Computed values

adsorbate-free Ru(0001) against model SiOCH (methylated a-SiO2, 2.8 Si-bound CH3 and 1.4 OH per square nanometre), initial uptake of tricarbonyl(trimethylenemethane)ruthenium after the inhibitor CF3COOH (100 Pa; a full layer wherever it stays), at 10 Pa precursor | transition-state theory on optB88-vdW//r²SCAN+rVV10 (no better than guessing on published processes) (remark: r2SCAN+rVV10 missed its lab check on sticking probabilities; first steps on ideal surfaces, not a film's selectivity; one patch of a glass that a learned potential made; the slab may have a lower form; this approach missed its lab check on selectivity) | log10(R_Ru(0001)/R_SiOCH) for uptake at 150 °C: -27.7